First-principles data

| compound | symmetry | system | method | remark | result |
|---|---|---|---|---|---|
| TaN (tantalum nitride) | P-6m2, no. 187 | I hopping between interstitial positions, at rest I takes a site of N and pushes that atom out, at the highest saddle for diffusion within the (001) plane, I next to 4 N and 4 Ta, host N/Ta displaced off the lattice sites | r²SCAN | - | partial charge on iodine from Bader analysis -0.12 e; I Bader volume 17.0 Å^3 |
| reaction RhO(hfac)* → Rh(hfac)* + O* on Rh(211) | - | hfac: hexafluoroacetylacetonate | RPBE//rev-vdW-DF2 | - | activation energy (Ea) relative to the adsorbed reactant state 0.13 eV |
| Cl loss from SiCl2* to give SiCl* and Cl* on the Si-terminated (110) facet of Mo3Si already carrying 14.8 F adatoms per nm² | - | 1.35 nm² cell | harmonic transition-state theory on optB88-vdW//rev-vdW-DF2 | the same calculation in rev-vdW-DF2 missed its lab check on clean surfaces' barriers; the surface itself rearranges; the layer rearranges into a lower form than its reference; the layer has a lower arrangement that the search missed; the barrier may be too high, as the path starts above the reactants' lowest state; counts from the reactant's rearranged layer; the top may be too high, as its layer is in a higher form than the reactant's; may include a further rebuilding of the surface; only an estimate, as no saddle converged | log₁₀ of the forward rate constant kf (s⁻¹) at 200 °C -2.1; log₁₀ of the forward rate constant kf (s⁻¹) at 300 °C 0.3; log₁₀ of the forward rate constant kf (s⁻¹) at 400 °C 1.9 |
| t-phase Hf0.75Zr0.25O2 (space group P42/nmc) with 6.25 cation% Ti | - | stress-free, one quasi-random Hf23Zr7Ti2O64 cell | HSE | not checked against measurements; the tetragonal cell is distorted, and is tetragonal only on average; the cell is held, and may deform if free | average high-frequency dielectric constant ε∞ 4.56 |
| In-Ga-Zn oxide (amorphous, 2:1:2 metal atomic ratio) | - | O atom (bonded to 1 In, 1 Ga and 1 Zn; 3.84 Å from the defect) at an O vacancy with one H 3.5 Å away (charge -1; as H on metal; the missing O was bonded to 1 In, 1 Ga and 1 Zn; the metals nearest to the vacant site are Zn at 1.7 Å, In at 1.9 Å, In at 2.4 Å, Zn at 3.3 Å and In at 3.4 Å) | HSE06 on r2SCAN geometries | such values missed their lab check; a learned potential made the glass; it may ionize in a larger cell; metals trap two of the electrons, and in HSE06 such forms are almost never as stable as charge +1 | oxygen-17 quadrupolar coupling C_Q 5.56 MHz |
| F-covered AlN(0001) (3 F per 4 topmost Al) | - | F atom (bonded to W; F-W 1.80 Å; one of 3 alike) of intact adsorbed WF6, coverage 1.00 per nm² | HSE06 ΔSCF on r2SCAN+rVV10 geometries | its lab check passed, but had no case like this; the slab has an unscreened polarization field; the slab's own field lowers the top's lines by roughly 0.55 eV against the substrate's; a bond of the surface opens; less sure, as electrons probably drifted into a level that the hole pulls down | F 1s BE (vs. E_vac of the adsorbate-free surface, one-point calibration to experiment) 693.36 eV |
| single Co atom adsorbed at an A-type, square-microfaceted step of Ru(0001) | - | - | transition-state theory on r2SCAN+rVV10 with PBEsol's prefactor | this method missed its lab check on barriers; the slab's magnetism may be an artefact | k_hop,down per path (T = 25 °C) 40000 s⁻¹; k_hop,down per path (T = 100 °C) 1.6e+06 s⁻¹; k_hop,down per path (T = 250 °C) 1.1e+08 s⁻¹; k_hop,down per path (T = 400 °C) 1.1e+09 s⁻¹ |
| interstitial H near the polar-face SiO2/4H-SiC interfaces, model 3 | - | 2.0 Å into the amorphous SiO2 from interface 2, the C face, (000-1), of 4H-SiC against SiO2, bonded to 1 C at charge +1, bonded to 1 C at charge -1, Fermi level at the VBM of 4H-SiC, against H2 molecules | r²SCAN | one site in one model; includes a wider rearrangement of the stack; its rebonding leaves an atom further out short of a bond; the H stays a proton, with its electrons on the stack's own atoms; not checked against measurements | formation energy of the defect with charge q = 0 0.80 eV |
| ZrSSe/PtSe2 van der Waals bilayer sliding from AbC AcB to AbC BaC stacking, upper ZrSSe layer with Se facing PtSe2, S facing vacuum and Zr in between | - | sites lettered from the bottom, anions in capitals, strained to a common lattice | HSE06-D3(BJ) on r2SCAN+rVV10 geometries | not checked against measurements | change in the electrostatic potential step (top vacuum minus bottom vacuum) -133.0 mV; switchable 2D polarisation (half the magnitude of the change in vertical dipole per unit area) 0.589 pC/m |
| rutile (TiO2) | - | Au-for-Ti substitution, net spin 0 μB at charge -1 and 1 μB at charge -2 | DD-r2SCAN | depends on the cell's size; a lower state was found; from an extrapolated curve; such barriers missed their lab check, and real ones can be far lower | classical activation energy for electron capture at charge -1, from the CC diagram 0.02 eV |
| amorphous In-Ga-Zn oxide (In:Ga:Zn = 1:1:2) | - | Zn atom (bonded to 3 O and 1 H; to 4 O without the defect; 1.81 Å from the defect) at an O vacancy holding one H (charge +1; as H on metal; the missing O was bonded to 1 In and 2 Zn; nearest metals Zn at 1.9 Å, Zn at 1.9 Å, In at 2.8 Å, Ga at 3.2 Å and Ga at 3.4 Å) | r²SCAN | not checked against measurements; a learned potential made the glass; without the cell's charged background, about 0.2 eV higher per unit of positive charge; with the core hole its sign may differ | Zn 1s binding energy shift in the initial-state approximation, relative to the Zn mean in the pristine film 0.56 eV; defect-induced initial-state shift in the Zn 1s binding energy of the same atom 0.50 eV |
| β-Ga2O3 | C2/m | Be on Ga's site next to In on Ga's site, charge +1, spin 1, on the Ga site with 4 O at a mean 1.84 Å and the Ga site with 6 O at a mean 2.00 Å, about C1 symmetry, nucleus: O with 3 Ga at 1.87 to 2.00 Å, 4.55 Å from the atom with the most spin | r2SCAN on HSE06 geometries | in a test radical the isotropic part was over 25% off the all-electron value | a_iso(¹⁷O) -28.6 MHz; uniaxial hyperfine constant b of the oxygen-17 nucleus (A∥ = a + 2b) -20.7 MHz |
| Sn-doped monoclinic Hf0.5Zr0.5O2 (P21/c) with 6.25% of cation sites substituted | - | clamped to the polar phase's (001) plane at 0% biaxial strain, in its own lowest orientation, one quasi-random Hf15Zr15Sn2O64 cell | GGA-PBEsol | not checked against measurements | energy above the polar Pca2_1 film -44.5 meV per formula unit |
| Si | - | C–Zn complex (C_i–Zn_Si), net spin 1 μB at charge -1 and 0 μB at charge -2, in a metastable form at charge -1 | DD-r2SCAN | the same atoms are lower as another defect; such values missed their lab check | E_abs for electron photoemission to the conduction band from q = -2 (vertical) 0.24 eV; Eem for hole capture at q = -2 (vertical, if radiative) 0.91 eV; vertical optical transition energy for hole ionization at q = -1 1.10 eV |
| atomic Ir adsorbed on Al/Ir-terminated IrAl(110) precovered with 5.9 AlCl per nm² | - | 1.02 nm² cell | rev-vdW-DF2 | this method missed its lab check on clean surfaces; an adsorbed state may be short-lived | ΔE_form vs. Ir(s) -0.61 eV; change in adsorption energy relative to the clean surface (positive = weaker binding) -2.32 eV |
| N vacancy near the interface of SiO2 on the polar faces of GaN | - | 1.3 Å into the GaN from interface 1, the Ga face, (0001), of GaN against SiO2, at a site bonded to 4 Ga | HSE | one site in one model; a metastable level; the defect moves or rebonds away from this site; includes a wider rearrangement of the stack; a lower state of another sort isn't counted; not converged with the cell's size; this method missed its lab check | E(+3/+2) − EV, with EV of GaN 2.05 eV; trap depth below the GaN conduction band edge, +3/+2 transition 1.16 eV; ε(+3/+2) − E_VBM, a-SiO2 3.08 eV; energy from the +3/+2 transition level up to the amorphous SiO2 CBM 4.39 eV |
| (2×2) phase of fcc-site O on Ir(111) at 1/4 ML coverage | - | Si atom (bonded to 3 H and N) of intact adsorbed SiH3(NMe2), coverage 0.98 per nm² | r2SCAN ΔSCF on r2SCAN+rVV10 geometries | its lab check passed, but had no case like this; at best metastable, as a reacted form is lower | BE(Si 2p3/2) relative to the Fermi edge with single-line experimental calibration 100.61 eV |
| short-circuited TaN(111)/Hf0.5Zr0.5O2(001)/TaN(111) capacitor with a polar Pca2_1 film and Ta-terminated electrodes | - | 8 cation planes thick, ordered alloy, rock-salt TaN strained to fit the film, abrupt single-domain model, polarization counted from cubic fluorite, with 1 O removed for each outermost cation at its top interface, polarized away from the top interface | LDA on r2SCAN+rVV10 geometries | not checked against measurements | electric field in the film perpendicular to the interfaces (positive in the polarisation direction) 1.9 MV/cm |
| gaseous CoCp(vtms)⁺ | - | cation of: (cyclopentadienyl)(vinyltrimethylsilane)cobalt | ωB97M-V//ωB97X-D3(BJ) | a ground state's spin is unsure | ground-state spin multiplicity (2S + 1) 4 |
| Ti | P63/mmc, no. 194 | Cl hopping between interstitial positions | PBEsol on rescaled r2SCAN geometries | not checked against measurements | diffusion barrier in the (001) plane without zero-point correction 1.07 eV; ZPE-corrected (001) in-plane migration barrier (ZPE from r2SCAN) 1.05 eV |
| the reaction Si2H6* + F* → SiH3SiH2* + HF* on Mo(110) precovered with 7.1 F per nm² | - | 1.12 nm² cell | RPBE//rev-vdW-DF2 | not checked against measurements; the layer rearranges into a higher form than its reference, and a lower one may exist; an adsorbate has partly split; an adsorbed state may be short-lived; it may split as it lands | reaction energy relative to isolated adsorbed species, without coadsorbate interactions 0.94 eV |
| atomic I on PF3-precovered (2.6 nm⁻²) Ni/Si-terminated NiSi(111) | - | 1.16 nm² cell | r2SCAN+rVV10//rev-vdW-DF2 | the same calculation in rev-vdW-DF2 missed its lab check on clean surfaces | adsorption energy (negative values indicate binding) -2.91 eV; change in adsorption energy relative to the clean surface (positive = weaker binding) 0.00 eV |
| NbSi2 (niobium silicide) | P6222, no. 180 | C40 structure, in tension along [10-10], other stresses relaxed | r²SCAN | - | stored elastic energy at 1% elongation 1.5 meV/atom; stored elastic energy at 2.5% elongation 9.1 meV/atom; stored elastic energy at 5% elongation 33.8 meV/atom; stored elastic energy at 7.5% elongation 70.8 meV/atom; stored elastic energy at 10% elongation 116.7 meV/atom; stored elastic energy at 12.5% elongation 168.8 meV/atom |
| hydroxylated α-Al2O3(0001) with 15.3 bridging OH/nm² | - | reaction O-H* + (O)2BCl* → (O)3B* + HCl (later ligand exchange; following O-H* + BCl3 → O-BCl2* + HCl and then O-H* + O-BCl2* → (O)2BCl* + HCl; the grafted B is bonded to two O and one OH of the surface), 1.37 nm² cell | HSE06-D3(BJ)//r2SCAN+rVV10 | r2SCAN+rVV10 missed its lab check on barriers | reaction barrier 0.23 eV; reverse barrier from the adsorbed products 0.35 eV; maximum uphill energy along the full pathway through desorption, from any state to any later one 0.55 eV |
| intermetallic Ni2Al3 | P-3m1, no. 164 | Rh diffusion by exchange with a vacancy, on Ni's site, paired with a vacancy of Ni, rich limits set by the pure elements or spontaneous vacancies, ignoring other compounds | optB86b-vdW on r2SCAN geometries | the same calculation in r2SCAN missed its lab check; diffusion in real samples may be far faster | Ea for diffusion, equilibrium cv, Ni-rich 4.52 eV; Ea for diffusion, equilibrium cv, Al-rich 2.98 eV |
| encounter complex of RhCl3 and Si2H6 en route to the oxidative-addition product Rh(SiH3)2Cl3 in the gas phase | - | singlet | PBE0-D3(BJ)//ωB97X-D3(BJ) | not checked against measurements; a ground state's spin is unsure | enthalpy relative to the separated reactants at 298 K -88.7 kJ mol⁻¹ |
| bare Cu2O(111) surface | - | top Cu atom (originally bonded to 1 O) carrying 1 Cl and 2 CO (the surface has 1 H on its O atoms), 1.24 nm² cell | r2SCAN+rVV10 | a state may be metastable; its electronic state is in doubt | atomic charge of Cu from Bader analysis 0.56 e; Q_Bader(ligands, total) -0.79 e; Cu atom outward displacement 2.05 Å; remaining surface coordination of the Cu atom, ligands excluded 0 |
| Zn-Zr co-doped wurtzite GaN with 8.33% Zn and 8.33% Zr on the cation sites | - | (0001) film at +2% biaxial strain, one quasi-random Ga40Zn4Zr4N48 cell, single domain | DFT-LDA | not checked against measurements | stiffness coefficient C11 301 GPa; stiffness coefficient C12 115 GPa; stiffness coefficient C13 102 GPa; stiffness coefficient C33 302 GPa; stiffness coefficient C44 87 GPa |
| Si2N2O | Cmc21, no. 36 | C–B complex (C_N–B_Si), charge -1, spin 1/2, about C1 symmetry, nucleus: Si with 1 O at 1.63 Å and 3 N at 1.70 to 1.74 Å, 4.2 Å from the atom with the most spin | HSE | - | net unpaired spin inside the atomic Voronoi polyhedron 0.003 electrons; s contribution to the site's PAW-sphere spin magnetisation 0.001 electrons; p-orbital spin population in the atom's PAW sphere 0.001 electrons |
| single titanium adatom at the B-type step edge, with its triangular microfacet, on hafnium (0001) | - | - | transition-state theory on PBEsol | the same calculation in r2SCAN+rVV10 missed its lab check on barriers; functionals disagree on its spin; the prefactor is assumed, and may be tenfold off | kex,down per path (T = 25 °C) 1.9e+09 s⁻¹; kex,down per path (T = 100 °C) 7.8e+09 s⁻¹; kex,down per path (T = 250 °C) 4e+10 s⁻¹; kex,down per path (T = 400 °C) 9.8e+10 s⁻¹ |
| intermetallic Al3Sc | Pm-3m, no. 221 | randomly distributed substitutional Rh on Al sites, 12.0 per 100 lattice sites, or 16% of the Al sites | GGA-PBEsol | - | RMS atomic displacement from lattice sites 0.11 Å; peak principal strain w.r.t. the perfect crystal of equal volume, any cell, error up to 2 percentage points 0.4 % |
| monoclinic HfO2 | - | F–Ca complex (F_i–Ca_Hf), net spin 0 μB at charge -1 and 1 μB at charge -2 | HISS | the same atoms are lower as another defect; a lower electronic state was found; it has rearranged away from the named sites; one charge is never the lowest (negative U); such values missed their lab check | E_rel (q = -1, from the q = -2 geometry) 3.36 eV; electron–phonon coupling strength (Huang–Rhys factor) in charge state -1, from the geometry of charge state -2 56; effective phonon energy ħΩ in charge state -1, along the -1/-2 configuration coordinate 59 meV; effective phonon energy ħΩ in charge state -2, along the -1/-2 configuration coordinate 34 meV |